| Formula | Symmetry | Theory | Remark | Result |
|---|---|---|---|---|
| magnesium cadmium oxide Mg2CdO3 | Immm | r²SCAN0 | without LO-TO splitting | highest zone-center phonon frequency 548 cm⁻¹ |
| ZnSiAs2 (zinc silicon arsenide) | P-4m2 | r²SCAN+rVV10 | - | lattice thermal conductivity in its best direction at 300 K by the Boltzmann equation in r2SCAN 32.66 W/(m K) |
| NaNiB3O7 | Cmme | r²SCAN+U | - | density 3.75 g/cm³; energy above competing phases 80 meV/atom |
| YTe3 (yttrium tritelluride) | Cmcm | rev-vdW-DF2 | - | net magnetic moment 0.0 μB per atom |
| La-Hf-Pd compound LaHfPd6 | Fm-3m | r²SCAN | - | formation energy -0.8 eV per atom |
| Ta-W compound TaW2 | Fmmm | r²SCAN | - | shear modulus 111 GPa; Young's modulus 295 GPa |
| LiNbO2 | P63/mmc | r²SCAN | - | density 5.75 g/cm³; energy above competing phases -116 meV/atom; cohesive energy 6.03 eV/atom |
| titanium tin silicide Ti4SnSi3 | P2_1/m | r²SCAN | - | net magnetic moment 0.0 μB per atom |